{"compound": "scandium iron germanide (ScFeGe)", "space_group": "P4/nmm, #129", "system": "chromium substituting for iron, sublattice concentration 1/8", "method": "PBEsol+DMFT", "largest long-lived d-shell local moment in the paramagnetic state [μ_B]": 1.940, "maximum equal-time d-shell moment [μ_B]": 2.704}
{"compound": "scrutinyite-type tin dioxide", "system": "manganese substituting for tin, with 25% manganese", "method": "PBEsol+DMFT", "largest long-lived d-shell local moment in the paramagnetic state [μ_B]": 2.984, "maximum equal-time d-shell moment [μ_B]": 3.177}